[r2SCAN+rVV10] NaErTe2 [R-3m] (remark: 4f moments left out): net magnetic moment μ = 0.00 μ_B/atom
[r2SCAN+D4] AgNbSe2 [P63/mmc]: net magnetic moment μ = 0.00 μ_B/atom
[DFT-PBE] LaNi12B6 [R-3m]: net magnetic moment μ = 0.00 μ_B/atom
[DFT-PBE] ScBeSi2 [P4/nmm]: net magnetic moment μ = 0.00 μ_B/atom
[DFT-PBE] RbGaH2 [Pnma]: net magnetic moment μ = 0.00 μ_B/atom
[hybrid DFT (HSE06)] tin(IV) oxide [Cmmm]: net magnetic moment μ = 0.00 μ_B/atom
[r2SCAN+U+rVV10] grattarolaite (Fe3O3(PO4)): net magnetic moment μ = 0.00 μ_B/atom
[r2SCAN+U] Sr2Fe2O5 [Ima2]: net magnetic moment μ = 0.00 μ_B/atom